{"formula": "xifengite (Fe5Si3)", "case": "Li_{Fe} (8-fold site), 10% Li-doped", "xc": "BEEF-vdW", "density of states within about 0.4 eV of the Fermi level [states/eV per atom]": 0.764, "spin polarisation near the Fermi level [%]": -27.42, "net spin moment of the cell [μB]": 11.61, "largest spin moment on one atom [μB]": 1.610}
{"formula": "cubic Cu4Al", "sg": "P213, cubic", "case": "Pb_{Al}, 12.5% Pb-doped", "xc": "r²SCAN+SOC", "density of states within about 0.4 eV of the Fermi level [states/eV per atom]": 0.236}
{"formula": "tetragonal BaCaPb", "sg": "P4/nmm, tetragonal", "xc": "r²SCAN+rVV10", "mean electron effective mass [electron masses]": 0.16}
{"formula": "Ta2NbW3Mo6", "sg": "Immm", "case": "(001) surface, 20.1 Å film", "xc": "DFT (PBEsol)", "density of states within about 0.2 eV of the Fermi level [states/eV per atom]": 0.609}
{"formula": "Ba4Ca8Al3Pb", "sg": "Cm", "xc": "HSE06 hybrid DFT", "calculated band gap [eV]": 0.0}
{"formula": "tetragonal TlInF3(101) slab", "sg": "I4/mmm, tetragonal", "case": "t_film = 12.7 Å", "xc": "r²SCAN+rVV10", "surface energy [J/m²]": 0.8}
{"formula": "monoclinic Pd4Te3SeI8", "sg": "Cm, monoclinic", "xc": "r²SCAN+D3(BJ)", "formation energy [eV per atom]": -0.4}
{"formula": "tetragonal Ga2Te5", "sg": "I4/m, tetragonal", "case": "Ni_{Ga}, sublattice concentration 1/8", "xc": "DFT (PBEsol)", "remark": "doubtful", "substitution energy [eV]": 1.7}
{"formula": "tetragonal Mg2Pt9Sb", "sg": "P4/mmm, tetragonal", "case": "neutral V_{Mg}, 24 atoms/cell", "xc": "DFT (PBEsol)", "density of states within about 0.4 eV of the Fermi level [states/eV per atom]": 0.685}
{"formula": "monoclinic GdGaO3", "sg": "C2/m, monoclinic", "xc": "SevenNet-0 (machine-learned potential)", "volume [Å³ per atom]": 13}
{"formula": "hexagonal ScPd2Ga(10-10) slab", "sg": "P63/mmc, hexagonal", "case": "t_film = 11.1 Å", "xc": "r²SCAN+D3(BJ)", "surface energy [J/m²]": 2.1}
{"formula": "hexagonal CaVGe3(10-10) slab", "sg": "P63/mmc, hexagonal", "case": "t_film = 21.3 Å", "xc": "r2SCAN meta-GGA", "work function [eV]": 4.1}